Computed values

## gallium nitride (GaN), Pt_{i} defect, M_tot = 0 μ_B at q = +2, M_tot = 1 μ_B at q = +1
HSE06 results
remark: such barriers missed their lab check, and real ones can be far lower
classical hole trapping barrier from configuration-coordinate potential energy curves, defect charge +1 before capture: 0.06 eV
Marcus hole-capture barrier, q = +1: 0.01 eV

## monoclinic HfO2(-111) hydroxylated to 2.3 bridged and 2.3 terminal OH groups/nm², surface Hf atom (bonded to 6 O, and to O of the adsorbate; 1.8 Å below the adsorbate-free surface's top heavy atom) beside intact adsorbed MeOH, adsorption density 0.76 nm⁻²
PBEsol ΔSCF on r2SCAN+rVV10 geometries results
remark: its lab check passed, but had no case like this; less sure for a transition metal in a compound
ΔBE(Hf 4f7/2) vs. the substrate peak: 0.16 eV

## the gas-phase dissociation Ru(OAc) → Ru + OAc
CCSD(T)//ωB97X-D3(BJ) results
remark: not checked against measurements; an atom's spin-orbit lowering may be too small
BDE at 0 K: 3.69 eV

## α-alumina, Mg_{Al} defect, charge 0, spin 1/2, about C1 symmetry, nucleus: O with 3 Al at 1.81 to 1.93 Å and 1 Mg at 1.94 Å, 2.95 Å from the atom with the most spin
HSE06 results
¹⁷O A-tensor eigenvalue of smallest magnitude: 2.36 MHz
¹⁷O A-tensor eigenvalue of intermediate magnitude: 2.39 MHz
¹⁷O HFC principal value Aii (greatest in magnitude): -8.62 MHz
core-polarization contribution to the ¹⁷O isotropic hyperfine coupling constant: 2.82 MHz